Simulation summary

## Ba<sub>3</sub>ThSe<sub>7</sub> [Imm2]
r2SCAN+rVV10 results
volume: 32 Å³/atom